Task: estimate the DFT (LDA) result for a (010)-oriented CuScSrTe3 surface (P21/m) (10.5 Å thick film).
Answer: valence band maximum below the vacuum level 4.81 eV

Task: estimate the DFT (PBEsol) result for a v_Fe[0] center in PtCo2Fe (P4/mmm) (relative to the pure elements, supercell of 32 atoms).
Answer: ΔEf 2.17 eV

Task: estimate the DFT (PBEsol) result for a (010)-oriented Cu5Pd6Ge surface (Cmmm) (6.3 Å thick film) (remark: doubtful).
Answer: mean density of states in a window of roughly ±0.2 eV centred on EF 0.397 states/eV per atom

Q: What does DFT (r2SCAN) give for a B_C center (site 2 of 4) in Nb2Ta5C7 (R-3m) (with 4.76% boron)?
A: The a-axis length is 3.164 Å, the lattice constant c is 54.23 Å, the average nearest-neighbor distance at the 6-coordinate dopant site is 2.246 Å and the relative change in mean atomic volume is 0.389 %.

Q: What does DFT (r2SCAN) give for the (010) surface of Y4N2STe2 (C2/m) (7.9 Å film)?
A: The surface formation energy is 1.01 J/m^2.

Q: What does hybrid DFT (HSE06) give for a Mo_Mn center in MnYGe (Pnma) (1 out of 8) (remark: doubtful: it includes the strain energy of another functional's geometry)?
A: The substitution energy is 0.52 eV.

Task: estimate the DFT (PBEsol) result for a (100)-oriented AlGa2P3 surface (C2) (11.6 Å thick film).
Answer: electron affinity 4.36 eV

Task: estimate the DFT (r2SCAN) result for AuV5 (P2/m).
Answer: calculated band gap Eg 0.00 eV